| Formula | Space group | Case | Method | Remark | Result |
|---|---|---|---|---|---|
| Y3IrAl3SnGe | P-6 | -1.5% uniaxial strain along [11-20] | GGA-PBEsol | - | DOS within ~0.2 eV of E_F 0.258 states/eV per atom; strain energy E_s 1.918 meV atom⁻¹; σ (uniaxial, tension positive) -2.059 GPa |
| WPtNi₂Al₄ | R3m | uniaxial strain ∥ [112̄0]: +1.5% | HSE | - | DOS within ~0.2 eV of E_F 0.395 states/eV per atom; strain energy E_s 0.734 meV atom⁻¹; σ (uniaxial, tension positive) 1.492 GPa |
| AgInSeTe | R3m | - | r²SCAN | - | DOS within ~0.2 eV of E_F 0.244 states/eV per atom |
| Ba₂Ti₂O₅ | Pmmm | - | r²SCAN | - | DOS within ~0.2 eV of E_F 0.306 states/eV per atom; maximum local spin moment 0.271 Bohr magnetons |
| Ni₅GaP | P4/mmm | - | LDA | - | DOS within ~0.2 eV of E_F 0.169 states/eV per atom |
| Mn₂Ir₃Ge | P3̄m1 | at a pressure of 6 GPa | LDA | - | DOS within ~0.2 eV of E_F 0.543 states/eV per atom; spin polarization near the Fermi level 18.08 %; maximum local spin moment 3.344 Bohr magnetons |
| Zr2WSi2 | P4/mbm | - | r²SCAN | - | DOS within ~0.2 eV of E_F 0.308 states/eV per atom |
| ScTiN | P-6m2 | at 10 GPa | r²SCAN | doubtful: the average over energy may be far from the value at the Fermi level itself, and can even change the other way | DOS within ~0.2 eV of E_F 0.360 states/eV per atom |
| TiIrCuAl₅ | P3m1 | - | r²SCAN | - | DOS within ~0.2 eV of E_F 0.343 states/eV per atom |
| Sc₄In₃Se | Cmmm | in the Sc₄In₃Te lattice | GGA-PBEsol | - | DOS within ~0.2 eV of E_F 0.673 states/eV per atom |
| TaTiNi₂ | P4/mmm | - | LAK | - | DOS within ~0.2 eV of E_F 1.270 states/eV per atom; mean magnitude of the group velocity on the Fermi surface 3.029 10⁵ m/s |
| A15 V3Ga | Pm-3n | - | r²SCAN | - | DOS within ~0.2 eV of E_F 1.707 states/eV per atom |
| Ba2ScMoO6 | Fm-3m | - | GGA-PBEsol | - | DOS within ~0.2 eV of E_F 0.291 states/eV per atom |
| WGaI₆ | F4̄3m | - | GGA-PBEsol | - | DOS within ~0.2 eV of E_F 0.784 states/eV per atom |
| TaMo₆ | R3̄m | - | HSE | - | DOS within ~0.2 eV of E_F 0.447 states/eV per atom; total energy with respect to the I4/mmm structure 17.91 meV atom⁻¹ |
| W₂Mo₂Ni | P1 | biaxially strained by +1.5% in the (001) plane | MS-PBEl | - | DOS within ~0.2 eV of E_F 0.908 states/eV per atom |
| Ta₅W₂ | C2/m | under biaxial strain of -1.5% in the (001) plane, other dimensions fixed | r2SCAN+SOC | - | DOS within ~0.2 eV of E_F 0.870 states/eV per atom |
| Sc₂Cu | I4/mmm | - | r²SCAN | - | DOS within ~0.2 eV of E_F 1.187 states/eV per atom; mean magnitude of the group velocity on the Fermi surface 2.368 10⁵ m/s |
| L12 TiAl₃ | - | uniaxial strain ∥ [110]: -3% | r²SCAN | - | DOS within ~0.2 eV of E_F 0.544 states/eV per atom; mean magnitude of the group velocity on the Fermi surface 5.341 10⁵ m/s; strain energy E_s 10.03 meV atom⁻¹; σ (uniaxial, tension positive) -7.144 GPa |
| Ti4IrNi3 | R-3m | -1.6% biaxial strain in the (0001) plane | GGA-PBEsol | - | DOS within ~0.2 eV of E_F 1.165 states/eV per atom; strain energy E_s 5.760 meV atom⁻¹; average in-plane stress (σ_xx + σ_yy)/2 (tensile > 0) -4.436 GPa |
| YCo | Cmcm | uniaxial strain ∥ [100]: -2% | r²SCAN | - | DOS within ~0.2 eV of E_F 0.920 states/eV per atom; mean magnitude of the group velocity on the Fermi surface 1.858 10⁵ m/s; strain energy E_s 1.138 meV atom⁻¹; σ (uniaxial, tension positive) -1.134 GPa |
| RuTi₂O₆ | P312 | - | mBEEF | - | DOS within ~0.2 eV of E_F 0.299 states/eV per atom; spin polarization near the Fermi level -99.31 %; maximum local spin moment 1.360 Bohr magnetons |
| Cu₂GeO₃ | Imm2 | - | SOGGA | - | DOS within ~0.2 eV of E_F 0.145 states/eV per atom |
| Hf | R-3m | - | r2SCAN+rVV10 | - | DOS within ~0.2 eV of E_F 0.911 states/eV per atom; mean magnitude of the group velocity on the Fermi surface 3.965 10⁵ m/s |